{"formula": "tetragonal PtAu", "sg": "#123", "xc": "PBEsol", "volume [Å³ per atom]": 16}
{"formula": "monoclinic Ge₅Si₉", "sg": "#5", "case": "neutral Si vacancy (V_Si) (site 2 of 5), supercell size: 28 atoms", "xc": "PBE", "mean outward shift of the defect site's first shell of neighbours [Å]": -0.241, "largest shift of a host atom [Å]": 0.284}
{"formula": "orthorhombic HfTi₂N₃", "sg": "#71", "xc": "PBEsol", "formation energy [eV per atom]": -1.9}
{"formula": "monoclinic ordered In₀.₅Ga₀.₅S₀.₇₅Te₀.₂₅", "sg": "#8", "xc": "PBE+D3(BJ)", "electron effective mass [electron masses]": 0.15}